Calculated properties

According to DFT-HSE06, La5AlSi2O13 in Pm has a theoretical smallest valence-to-conduction band separation at the same k-point of 6.15 eV.

At the DFT-PBEsol level, orthorhombic CoZrSc2 in Pnma shows a G of 31 GPa and a modulus of elasticity of 83 GPa.

At the r2SCAN+rVV10 level, the hexagonal ScDy2(10-10) surface in P6_3/mmc shows a WF of 3.40 eV.

According to DFT-HSE06, trirutile-type MgBi2O6 (temperature: 300) has a HSE06 lattice thermal conductivity κ_lat in the c direction at 300 K from the phonon Boltzmann equation of 15.09 W m⁻¹ K⁻¹.

At the DFT-r2SCAN level, rock-salt TiC in Fm-3m (spin-orbit: if heavy) shows an Allen–Dynes logarithmic average frequency of 49.7 meV and an electron–phonon coupling constant times mean square phonon energy (r2SCAN, including any spin–orbit correction) of 688 meV².

At the DFT-r2SCAN level, tetragonal AlIn2As3 in I-4m2 shows a K0 of 63 GPa.

At the r2SCAN, of the electrons alone, at long wavelengths level, monoclinic Cd2HgTe3 in Cc shows a birefringence of 0.016 and a n of 3.056.

According to DFT-HSE06, orthorhombic TiZnCsOF5 in Imma has a theoretical smallest valence-to-conduction band separation at the same k-point of 4.96 eV.